Computed values

| Crystal | Space group | Theory | Remark | Result |
|---|---|---|---|---|
| tetragonal Cu2Ta3 | #139 | SevenNet-l3i5 (machine-learned potential) | - | volume 15.8 Å³ per atom |
| tetragonal BiOSe | #139 | HSE | - | calculated smallest direct gap 1.304 eV |
| LiMn2IO6 | R3 | GGA-PBEsol | without LO-TO splitting | top optical phonon 613 cm⁻¹ |
| monoclinic GaIn2N4Sc | #12 | r²SCAN | - | lattice constant a 10.57 Å; lattice constant b 3.197 Å; lattice constant c 5.544 Å; density 7.197 g/cm³; mean distance to the nearest neighbour 2.214 Å; β of the conventional cell 99.72 ° |
| LiZrIrGe | F-43m | vdW-DF-cx | - | hole mass (harmonic mean over directions) 0.639 m_e |
| D022 MoNi3 | I4/mmm | WC | - | density of states within about 0.2 eV of the Fermi level 0.742 states/eV per atom; mean Fermi velocity 3.123 10⁵ m/s |
| orthorhombic F3Li2Na | #71 | AM05 | - | energy of formation -2.99 eV per atom |
| tetragonal AuY4Zn | #123 | MACE-MPA-0 (machine-learned potential) | - | bulk modulus 53 GPa |
| tetragonal GaIr2Ti | #139 | r²SCAN | - | density of states within about 0.2 eV of the Fermi level 0.238 states/eV per atom; mean Fermi velocity 7.728 10⁵ m/s; Drude plasma energy (mean over directions) 5.217 eV; Drude plasma energy (in the basal plane) 2.185 eV; Drude plasma energy (along c) 8.491 eV; resistivity times mean free path, ρλ (mean over directions) 14.43 10⁻¹⁶ Ω m² |
| PbZnS2 | Pmn21 | PET-OMAD-S (machine-learned potential) | - | lowest optical phonon at the zone centre (negative if imaginary) 29.58 cm⁻¹ |
| tetragonal Ag2CaZn2 | #139 | HSEsol+SOC | - | calculated band gap 0.00 eV |
| trigonal CMo3N3Nb | #156 | SevenNet-l3i5 (machine-learned potential) | - | bulk modulus 343 GPa |
| monoclinic Ge2S3SnTe | #8 | PET-OMAD-S (machine-learned potential) | - | shear modulus (Hill average) 19.50 GPa; Young's modulus (Hill average) 49.27 GPa; highest zone-centre vibration of the computed cell 277.4 cm⁻¹; energy of mixing from Ge2SnTe4 and Ge2SnS4 in the C2/m structure 10.48 meV/atom; Poisson's ratio (Hill average) 0.263; longitudinal speed of sound in a polycrystal 3.529 km/s |
| CuPd2In3 | P-3m1 | HSE12s | - | calculated band gap 0.00 eV |
| trigonal As2Be2Sr | #164 | PET-MAD-S 1.6 (machine-learned potential) | - | volume 19.1 Å³ per atom |
| tetragonal CN2Zn | #122 | HSE | doubtful: it includes the strain energy of another functional's geometry | energy of formation -0.10 eV per atom |